optB86b-vdW run on CrIr3 (space group #221) finished: net magnetic moment μ = 0.30 μB/atom